First-principles data

In5Ga3As8 (Pm) | SCAN+rVV10 | calculated E_gap (HOMO-LUMO): 0.022 eV
chalcopyrite CdSnAs2 (I-42d) | MS-PBEl | calculated E_gap (HOMO-LUMO): 0.018 eV
InGa6Sb7 (No. 1), neutral indium-on-antimony antisite (In_Sb) (site 7 of 7), 28-atom cell | DFT (LDA) | calculated E_gap (HOMO-LUMO): 0.000 eV
Pb3SnS4 (No. 6), neutral sulfur monovacancy (V_S) (site 4 of 4), 32-atom cell | rVV10 | calculated E_gap (HOMO-LUMO): 0.000 eV
In5GaAs4Sb2 (No. 156), arsenic-site germanium (Ge_As) (site 1 of 4), 1 in 12 | DFT-PBEsol | calculated E_gap (HOMO-LUMO): 0.000 eV
Cu3Ga3Se2Te4 (No. 9), selenium-site phosphorus (P_Se) (site 1 of 2), 1 in 4 | DFT-HSE06 (remark: doubtful: the run may have ended in a false, metastable or unconverged electronic or spin state) | calculated E_gap (HOMO-LUMO): 0.000 eV
Cs4Rb2SbBi (No. 187), neutral rubidium monovacancy (V_Rb) (9-fold site), 32-atom cell | DFT (LDA) | calculated E_gap (HOMO-LUMO): 0.000 eV
KGaCr2O8 (No. 12), neutral oxygen monovacancy (V_O) (site 1 of 3), 36-atom cell | DFT-HSE06 | calculated E_gap (HOMO-LUMO): 2.021 eV | total spin magnetic moment of the cell: 2 μ_B
AsTe (No. 164), arsenic-site sulfur (S_As) (site 1 of 3), 1 in 24 | vdW-DF2 | calculated E_gap (HOMO-LUMO): 0.000 eV
In2Ga3As3Sb2 (I-4m2), neutral Ga-on-In antisite, 30-atom cell | WC | calculated E_gap (HOMO-LUMO): 0.000 eV
Y2S2Se (No. 71), sulfur-site arsenic (As_S), 1 in 14 | HISS | calculated E_gap (HOMO-LUMO): 1.374 eV | total spin magnetic moment of the cell: 1 μ_B | maximum spin magnetic moment on a single atom: 0.525 μ_B
Cd3Zn2S3Te2 (No. 8) | DFT (LDA) | calculated E_gap (HOMO-LUMO): 0.000 eV
Bi4Ge3O12 (BGO) (No. 220), germanium-site palladium (Pd_Ge), 1 in 6 | DD-r2SCANH | calculated E_gap (HOMO-LUMO): 2.368 eV | total spin magnetic moment of the cell: 2 μ_B | maximum spin magnetic moment on a single atom: 0.763 μ_B
Mg2Cd3ZnTe6 (No. 8), magnesium-site lithium (Li_Mg) (site 1 of 2), 16.7% Li | DFT-HSE06 | calculated E_gap (HOMO-LUMO): 0.000 eV
Bi2O2Se (I4/mmm), Cd substituting for Bi, 1 in 10 | PBEsol+D3 | calculated E_gap (HOMO-LUMO): 0.000 eV
NaBa3NbO6 (No. 167), neutral native barium interstitial (Ba_i), 44-atom cell | DD-RSH-CAM | calculated E_gap (HOMO-LUMO): 0.000 eV